Calculated properties

Crystal  Space group  experiment  Theory  Result
triclinic FeO<sub>2</sub>Tl  P1, no. 1  -  r²SCAN  largest atom-resolved magnetic moment 3.49 μB; saturation magnetisation μ_0M_s 0.00 T; energy change from FM to the most stable non-FM ordering -341 meV per magnetic atom
orthorhombic MnNiO<sub>4</sub>Zn  Imma, no. 74  MnNiO4Zn (spinel, Fd-3m): saturation moment per atom 0.124 μB (4.2 K)  GGA-PBE  largest atom-resolved magnetic moment 2.35 μB; saturation magnetisation μ_0M_s 0.16 T; abs(P(E<sub>F</sub>)) 97 %; energy change from FM to the most stable non-FM ordering -85 meV per magnetic atom